{"formula": "CuTe", "case": "sheet, +1% biaxial strain in its plane", "xc": "PBEsol", "frequency of the lowest Γ-point optical mode (negative values denote imaginary frequencies) [cm-1]": 70.51}
{"formula": "Pb4SSe2Te", "sg": "Pmmm", "xc": "PBEsol", "frequency of the lowest Γ-point optical mode (negative values denote imaginary frequencies) [cm-1]": -48.04}
{"formula": "YSi2NbO8", "sg": "I-4m2", "xc": "PBE", "frequency of the lowest Γ-point optical mode (negative values denote imaginary frequencies) [cm-1]": 120.9, "mean electronic dielectric constant ε_∞": 4.504, "direction-averaged n(0)": 2.122, "Δn (n_e − n_o)": 0.096}
{"formula": "TiYO3", "sg": "P3m1", "xc": "SevenNet-0 (machine-learned potential)", "remark": "doubtful: it relaxed to a cell whose proportions differ from the given one's by over 8%", "frequency of the lowest Γ-point optical mode (negative values denote imaginary frequencies) [cm-1]": 99.10}
{"formula": "CdZnSSe", "sg": "Pmm2", "case": "uniaxial strain ∥ [001]: +1.6%, transverse dimensions constant", "xc": "PET-MAD-S 1.6 (machine-learned potential)", "frequency of the lowest Γ-point optical mode (negative values denote imaginary frequencies) [cm-1]": 63.35}
{"formula": "TaW", "sg": "Cmmm", "case": "+1.2% biaxial strain in the (001) plane", "xc": "EAM (force field)", "frequency of the lowest Γ-point optical mode (negative values denote imaginary frequencies) [cm-1]": 101.5}
{"formula": "In2AlSbAs2", "sg": "P3m1", "case": "+1.6% (0001) biaxial strain", "xc": "PET-OMat-S+D3(BJ) (machine-learned potential)", "frequency of the lowest Γ-point optical mode (negative values denote imaginary frequencies) [cm-1]": 29.83}
{"formula": "Pt2Si", "sg": "I4/mmm", "case": "-0.5% biaxial strain in the (001) plane", "xc": "PBE", "frequency of the lowest Γ-point optical mode (negative values denote imaginary frequencies) [cm-1]": 130.0}